Computed values

formula	space group	case	functional	remark	electron effective mass [m_e]
FeLa2O6Sc	R-3	-	DFT (PBEsol)	not the ground state; doubtful	1.66
In6TeSSe4	Cm	sheet, 1 layer	PBE+D3(BJ)	-	0.19
WS2	P63/mmc	sheet, 4 layers	PBE+D3(BJ)	-	0.55
ordered GeS0.5Se0.5	P2_1/m	free-standing 2D crystal, 3 monolayers	rev-vdW-DF2	doubtful	2.10
ordered WSe1.5Te0.5	-	free-standing 2D crystal	DFT (PBEsol)	-	0.49
In2GeSiO7	Cm	-	LAK	-	0.32
aluminium monoselenide	C2/m	free-standing 2D crystal, 2 monolayers	DFT (LDA)	-	0.35
In2HfSiO7	Cm	-	DFT (PBEsol)	-	0.41
BiSbTe3	P2/m	free-standing 2D crystal, 2 monolayers	r²SCAN+D3(BJ)	-	0.10
AlB2N3	I-4m2	-	DFT (PBE)	doubtful	0.43
zirconium orthogermanate	Pmn2_1	-	DFT (PBE)	-	0.96
GaInS3	C2/m	-	DFT (LDA)	-	0.10
ordered In0.5Al0.5N	P3m1	-	TPSS	-	0.13
In2Ga4As3P3	Cm	-	DFT (r2SCAN)	-	0.08
tetradymite-type Bi2Te2Se	R-3m	sheet, 2 layers	vdW-DF2	-	0.09
GeN4Si2	P2_1/m	-	DFT (r2SCAN)	-	0.41